First-principles data

crystal	space group	functional	result
TlLa4Cl5	C2/m	r2SCAN+rVV10	nearest neighbours (La–Cl) 2.88 Å; nearest neighbours (Tl–La) 3.11 Å
La₂UZrN₄	P2/m	r2SCAN	nearest neighbours (U–N) 2.29 Å; nearest neighbours (Zr–N) 2.29 Å; nearest neighbours (La–N) 2.68 Å
Zr₂Nb₄Ge₃C₃	C2/c	r2SCAN	nearest neighbours (Nb–C) 2.20 Å; nearest neighbours (Zr–C) 2.30 Å; nearest neighbours (Nb–Ge) 2.77 Å
RbNaSrBr4	P21/m	r2SCAN+rVV10	nearest neighbours (Na–Br) 2.74 Å; nearest neighbours (Sr–Br) 3.04 Å; nearest neighbours (Rb–Br) 3.31 Å
NiFe3V2(PO4)6	P1	r2SCAN+U	nearest neighbours (P–O) 1.49 Å; nearest neighbours (Fe–O) 1.89 Å; nearest neighbours (Ni–O) 1.96 Å; nearest neighbours (V–O) 1.97 Å
CuCrO₃	P-1	r2SCAN+U	nearest neighbours (Cr–O) 1.77 Å; nearest neighbours (Cu–O) 1.93 Å
Cs₂NaRhI₆	Fm-3m	r2SCAN+rVV10	nearest neighbours (Rh–I) 2.69 Å; nearest neighbours (Na–I) 3.09 Å; nearest neighbours (Cs–I) 4.09 Å
K2NbTe3O12	R-3m	r2SCAN	nearest neighbours (Te–O) 1.93 Å; nearest neighbours (Nb–O) 1.98 Å; nearest neighbours (K–O) 3.13 Å
Sr₂Pd₃As₃	Immm	r2SCAN	nearest neighbours (Pd–As) 2.47 Å; nearest neighbours (Sr–Pd) 3.24 Å; nearest neighbours (Sr–As) 3.27 Å
NaAgCdSe₂	P3m1	r2SCAN+rVV10	nearest neighbours (Ag–Se) 2.65 Å; nearest neighbours (Cd–Se) 2.69 Å; nearest neighbours (Na–Se) 2.95 Å
ZrAs₂O₇	P2₁/c	r2SCAN	nearest neighbours (As–O) 1.66 Å; nearest neighbours (Zr–O) 2.06 Å
Y₂RuPd	P4/mmm	r2SCAN	nearest neighbours (Y–Pd) 2.98 Å; nearest neighbours (Y–Ru) 2.98 Å
LaPd₂F₈	C2/m	r2SCAN	nearest neighbours (Pd–F) 1.94 Å; nearest neighbours (La–F) 2.40 Å
CdOsBr6	C2/m	r2SCAN+rVV10	nearest neighbours (Os–Br) 2.44 Å; nearest neighbours (Cd–Br) 2.69 Å
KSrNbSe4	P21/m	r2SCAN+rVV10	nearest neighbours (Nb–Se) 2.39 Å; nearest neighbours (Sr–Se) 3.15 Å; nearest neighbours (K–Se) 3.31 Å
Y₃Mg₃PtAu₂	P-62m	r2SCAN	nearest neighbours (Mg–Pt) 2.74 Å; nearest neighbours (Mg–Au) 2.90 Å; nearest neighbours (Y–Pt) 3.03 Å